Formula & Space group & Method & Remark & Net moment [μB per atom] \\
\hline
Au$_{3}$VTe$_{4}$ & No. 215 & r2SCAN+rVV10 & - & 0.00 \\
CsPbBr3 & P4/mbm & r2SCAN+rVV10 & - & 0.00 \\
cesium cadmium orthophosphate & No. 173 & r2SCAN & - & 0.00 \\
La$_{4}$NiN & No. 12 & r2SCAN & - & 0.00 \\
ZrIrSn & No. 216 & r2SCAN & - & 0.00 \\
KNa$_{3}$FeH$_{6}$ & No. 166 & r2SCAN & - & 0.00 \\
Pb3Br2F4 & P-3m1 & r2SCAN+rVV10 & - & 0.00 \\
hexagonal Al6NdLa2 & P6/mmm, #191 & r2SCAN & 4f moments left out & 0.00 \\